I in Ag at 500 K by r2SCAN → free energy of segregation to grain boundaries -0.677 eV, segregation energy at the deepest site -0.850 eV, volume added per dissolved atom 17.1 Å³
Br impurity in Cu at T = 650 K by r2SCAN → free energy of segregation to grain boundaries -1.11 eV, segregation energy at the deepest site -1.35 eV, volume added per dissolved atom 11.8 Å³
As impurity in Cu at T = 850 K by r2SCAN → free energy of segregation to grain boundaries -0.585 eV, segregation energy at the deepest site -0.862 eV, volume added per dissolved atom 5.12 Å³
Si impurity in Al at T = 600 K by r2SCAN → free energy of segregation to grain boundaries -0.307 eV, segregation energy at the deepest site -0.355 eV, volume added per dissolved atom -2.28 Å³
Tl impurity in Cu at T = 800 K by r2SCAN → free energy of segregation to grain boundaries -0.687 eV, segregation energy at the deepest site -1.13 eV, volume added per dissolved atom 12.2 Å³
Sn impurity in Ni at T = 700 K by r2SCAN → free energy of segregation to grain boundaries -0.731 eV, segregation energy at the deepest site -1.01 eV, volume added per dissolved atom 8.63 Å³
Fe in Cu at 900 K by r2SCAN → free energy of segregation to grain boundaries -0.175 eV, segregation energy at the deepest site -0.138 eV, volume added per dissolved atom 1.30 Å³
Hg impurity in Al at T = 650 K by r2SCAN → free energy of segregation to grain boundaries -0.409 eV, segregation energy at the deepest site -0.595 eV, volume added per dissolved atom 7.31 Å³
Pt impurity in Cu at T = 600 K by r2SCAN → free energy of segregation to grain boundaries -0.171 eV, segregation energy at the deepest site -0.396 eV, volume added per dissolved atom 4.86 Å³
C impurity in Ag at T = 700 K by r2SCAN → free energy of segregation to grain boundaries -0.176 eV, segregation energy at the deepest site -0.491 eV, volume added per dissolved atom 10.6 Å³
Cd impurity in Cu at T = 400 K by r2SCAN → free energy of segregation to grain boundaries -0.536 eV, segregation energy at the deepest site -0.812 eV, volume added per dissolved atom 8.48 Å³
Pd impurity in Pt at T = 550 K by r2SCAN → free energy of segregation to grain boundaries -0.021 eV, segregation energy at the deepest site -0.053 eV, volume added per dissolved atom -0.528 Å³
Be impurity in Ag at T = 650 K by r2SCAN → free energy of segregation to grain boundaries -0.591 eV, segregation energy at the deepest site -0.863 eV, volume added per dissolved atom -7.07 Å³
Al impurity in Ag at T = 550 K by r2SCAN → free energy of segregation to grain boundaries -0.138 eV, segregation energy at the deepest site -0.236 eV, volume added per dissolved atom -2.46 Å³
P impurity in Ag at T = 400 K by r2SCAN → free energy of segregation to grain boundaries -0.495 eV, segregation energy at the deepest site -0.754 eV, volume added per dissolved atom -1.36 Å³
Pt impurity in Al at T = 600 K by r2SCAN → free energy of segregation to grain boundaries -0.589 eV, segregation energy at the deepest site -0.788 eV, volume added per dissolved atom -4.76 Å³
N impurity in Ni at T = 600 K by r2SCAN → free energy of segregation to grain boundaries -0.723 eV, segregation energy at the deepest site -1.01 eV, volume added per dissolved atom 7.55 Å³